crystal & space group & theory & remark & result \\
\hline
C$_{6}$H$_{18}$FeHgN$_{4}$S$_{5}$Sb$_{2}$ & P$\bar{1}$, No. 2 & r²SCAN+rVV10 shifted to the HSE06 gap & - & static refractive index n(0) 2.10; high-frequency dielectric constant 4.43; refractive index at a wavelength of 589 nm 2.19; zero-frequency electronic birefringence Δn(0) 0.158; Δn(589 nm) 0.198; E$_{onset}$ (direct absorption, α = 1/μm) 3.12 eV \\
K$_{3}$AuBr$_{2}$ & I4/mmm, No. 139 & r²SCAN+rVV10 & - & m$_{h}$ (∥ ab) 3.2 m0 \\
ordered Cs$_{0.5}$Rb$_{0.375}$K$_{0.125}$Br & R$\bar{3}$m, No. 166 & r²SCAN+rVV10 & - & calculated bandgap 4.84 eV \\
SrRhCuAs$_{2}$ & I$\bar{4}$m2, No. 119 & DFT (r2SCAN) & metallic, and in good metals electrons carry most of the heat & bulk/shear modulus ratio 2.05; v$_{l}$ 3.52 km/s; shear-wave speed c$_{s}$ 1.91 km/s; Debye sound velocity v$_{D}$ 2.13 km/s; Debye temperature (Θ$_{D}$) 236 K; lower limit of lattice thermal conductivity 0.56 W/(m K) \\
LiBe$_{4}$P$_{3}$ & R$\bar{3}$m, No. 166 & DFT (r2SCAN) & - & m$_{h}$ (∥ ab) 0.49 m0; effective hole mass along the crystallographic c axis 1.9 m0 \\
Ba2Cu6As3 & P-62m & DFT (r2SCAN) & - & mean imaginary part of the interband dielectric function from 800 to 2500 nm 7.1 \\
Li2SiO3 & Cmc21 & DFT (r2SCAN) & - & average Bader volume of Li 3.0 Å³; average Bader volume of Si 2.8 Å³; average Bader volume of O 16.5 Å³ \\
V4Cr2Al3C3 & C2/c & DFT (r2SCAN) & - & Fermi-level density of states 0.44 per eV per atom \\
Hf$_{5}$AlSn$_{2}$ & I4/mcm, No. 140 & DFT (r2SCAN) & - & shear modulus 57.7 GPa; E-modulus 150 GPa; Poisson's ratio 0.30; mass per unit volume 11.4 g/cm3; hydrostatic bulk modulus 122 GPa; universal anisotropic index 0.62 \\
Ag$_{2}$CuTeS$_{4}$ & I$\bar{4}$, No. 82 & DFT (r2SCAN) & - & optical absorption per unit volume of a small spherical particle in water between 400 and 700 nm 17 μm²/μm³; optical absorption per unit volume of a small spherical particle in water between 700 and 1350 nm 3.3 μm²/μm³ \\
Cr$_{3}$Rh$_{7}$ & C2/m, No. 12 & DFT (r2SCAN) & - & magnetic moment 0.00 μB/atom \\
Ba$_{3}$RhO$_{5}$ & P4/mbm, No. 127 & DFT (r2SCAN) & - & d$_{NN}$(Rh–O) 1.89 Å; d$_{NN}$(Ba–O) 2.65 Å \\